crystal  space group  system  method  remark  result
4H-SiC  P63mc  Mg on Si's site next to Ti on Si's site, on the quasi-cubic site of Si and the quasi-cubic site of Si, net spin 1 μB at charge -1 and 0 μB at charge -2  HISS  such values missed their lab check  relaxation energy (charge -1, from the geometry of charge -2) 0.45 eV; Huang Rhys factor (charge -1, from the geometry of charge -2) 6.3; effective phonon energy (charge -1, along the -1/-2 configuration coordinate) 65 meV; relaxation energy (charge -2, from the geometry of charge -1) 0.50 eV; Huang Rhys factor (charge -2, from the geometry of charge -1) 6.6; effective phonon energy (charge -2, along the -1/-2 configuration coordinate) 71 meV
hydroxylated α-Al2O3(0001) termination with 15.3 μ-OH/nm²  -  surface O atom (bonded to H and 2 Al, and to Al of the adsorbate; 0.1 Å above the adsorbate-free surface's top heavy atom) beside the adsorbed product of the step (O)2AlMe* + H2O → (O)2Al(OH)* + CH4 (earlier: AlMe3 monomer binds at O-H and loses Me as CH4, then the grafted group loses Me as CH4 to another O-H), coverage 0.73 per nm²  HSE06 ΔSCF on r2SCAN+rVV10 geometries  its lab check passed, but had no case like this; the product may have lower forms  core-level O 1s binding energy (from the vacuum level of the adsorbate-free surface, calibrated to one measured line) 537.24 eV; core-level O 1s binding-energy shift (relative to the substrate's own line) 3.08 eV
the reaction Cu(iPr-amd)* → Cu* + iPr-amd* on Al/Cu-terminated θ-CuAl2(101)  -  iPr-amd: N,N'-diisopropylacetamidinate  rev-vdW-DF2  the saddle has no imaginary mode on a rigid slab  Cu-N distance in the transition state (breaking bond) 2.70 Å; net Bader charge on the adsorbate in the transition state -1.95 e; zero-point correction to the forward barrier -0.03 eV
α-quartz SiO2  -  tin–zirconium complex (SnSi–ZrSi), charge +1, spin 1/2, about C1 symmetry, nucleus: O with 1 Si at 1.61 Å and 1 Zr at 1.89 Å, 2.55 Å from the atom with the most spin  DD-PBE0 on HSE06 geometries  -  isotropic ¹⁷O hyperfine coupling a -6.56 MHz; axial ¹⁷O hyperfine coupling b (A∥ = a + 2b) -4.54 MHz; quadrupole coupling eQVzz/h of ¹⁷O -2.93 MHz; net spin on the atom (in its Voronoi cell) 0.022 electrons
Si interstitial near the SiO2/Si3N4 interface  -  2.3 Å into the amorphous Si3N4 from interface 1, bonded to 2 N at charge +2, bonded to 1 N + 3 Si at charge -2, Fermi level at the VBM of amorphous Si3N4, against Si  hybrid DFT (HSE06)  one site in one model; not checked against measurements  formation energy (charge 0) 2.56 eV
bare AlSb(110)  -  reaction Zn(C2H5)2(g) → ZnC2H5* + C2H5* (dissociative adsorption; ZnC2H5 goes to the Sb atom and C2H5 to the Al atom) at two bonded surface atoms (bare Al and bare Sb), 1.61 nm² cell  r2SCAN+rVV10  this method missed its lab check on barriers; no saddle was found; the barrier from the intact adsorbed state is unknown  activation barrier (from the start of the path) 0.00 eV
a-InGaZnO (In:Ga:Zn = 5:1:3)  -  Ga atom (neighbours O at 1.82, 1.85, 1.85 and 2.00 Å; nearest metal Zn at 2.83 Å; 1.77 Å from the defect) at an O vacancy (charge +2; the missing O was bonded to 1 In, 1 Ga and 1 Zn; nearest metals Ga at 1.8 Å, Zn at 2.1 Å, In at 2.4 Å, Zn at 3.3 Å and In at 3.4 Å)  DFT (r2SCAN)  not checked against measurements; a learned potential made the glass; without the cell's charged background, about 0.2 eV higher per unit of positive charge; with the core hole its sign may differ  initial-state Ga 1s binding-energy shift (relative to its element's mean in the defect-free film) 0.42 eV; initial-state Ga 1s binding-energy shift (relative to the same atom without the defect) 0.84 eV
Bi on Ta's site in amorphous TaC  -  mean over sites  RPBE on r2SCAN geometries  not checked against measurements; a learned potential made the glass  substitution energy (against bulk Bi and bulk Ta) 4.87 eV